First-principles data

crystal	symmetry	case	experimental value	theory	calculated band gap [eV]
CdI2-type magnesium bromide	-	+0.5% biaxial strain in the (0001) plane	unstrained MgBr2 (P-3m1): band gap = 8.2 eV	HSE06@PBE	5.48
molybdenum disulphide	-	sheet	-	DFT (PBEsol)	1.81
ordered Na0.5Li0.5NbO3	R3	-	-	PBE0@PBE	5.76
ordered W0.5Mo0.5S0.5Te1.5	P3m1	+2.4% biaxial strain in the (0001) plane	-	LDA+SOC	0.00
ordered In0.5Ga0.5Te	-	sheet	-	PBEsol+D3	1.48
V2NbHfS8	P2/m	-	-	SCAN	0.00
ordered Zr0.5Hf0.5O2	P-4m2	+1% biaxial strain in the (001) plane	-	HSE06@PBE	6.07
CsO3Cl	P2_1/m	-	-	DFT (LDA)	5.28
zinc-blende ZnSe	F-43m	-	band gap = 2.8 eV (0 K)	hybrid DFT (HSE06)	2.49
MoSnS4	Cm	-	-	r2SCAN+D3(BJ)	0.00
ordered Ge0.2Si0.8C	I-4m2	on the lattice of SnSi4C5	-	DFT (LDA)	1.37
BiPb2ScO6	Amm2	on the lattice of ScPb2TaO6	-	HSEsol	0.72